First-principles data

hafnium titanium vanadium oxide Hf<sub>2</sub>TiVO<sub>8</sub> [#2] by SevenNet-l3i5 (machine-learned potential) → transverse sound velocity v<sub>t</sub> of the polycrystalline aggregate 3.596 km s⁻¹, Debye temperature from elastic constants 529.6 K
Mg<sub>2</sub>Cd<sub>2</sub>HgTe<sub>2</sub>Se<sub>3</sub> [#1] by PET-OMat-S+D3(BJ) (machine-learned potential) → transverse sound velocity v<sub>t</sub> of the polycrystalline aggregate 1.554 km s⁻¹, Debye temperature from elastic constants 167.6 K
Sr<sub>6</sub>N<sub>2</sub>BiSb [#225] by PET-OMAD-S (machine-learned potential) → transverse sound velocity v<sub>t</sub> of the polycrystalline aggregate 2.850 km s⁻¹, Debye temperature from elastic constants 310.0 K
Ir-Rh-Al compound IrRh<sub>2</sub>Al<sub>3</sub> [#164] by MACE-MPA-0 (machine-learned potential) → transverse sound velocity v<sub>t</sub> of the polycrystalline aggregate 3.283 km s⁻¹, Debye temperature from elastic constants 457.4 K
magnesium zinc cadmium telluride Mg<sub>3</sub>ZnCd<sub>2</sub>Te<sub>6</sub> [#157] by PET-OMat-S (machine-learned potential) → transverse sound velocity v<sub>t</sub> of the polycrystalline aggregate 1.728 km s⁻¹, Debye temperature from elastic constants 177.6 K
YSc2In2N5 [C2/m] by PBEsol → transverse sound velocity v<sub>t</sub> of the polycrystalline aggregate 4.116 km s⁻¹, Debye temperature from elastic constants 588.9 K
barium strontium silicide Ba<sub>3</sub>SrSi<sub>8</sub> [#155] by PET-MAD-S 1.6 (machine-learned potential) → transverse sound velocity v<sub>t</sub> of the polycrystalline aggregate 2.789 km s⁻¹, Debye temperature from elastic constants 316.2 K
SnSi<sub>3</sub>Ge<sub>4</sub> [#215] by LDA → transverse sound velocity v<sub>t</sub> of the polycrystalline aggregate 3.400 km s⁻¹, Debye temperature from elastic constants 399.0 K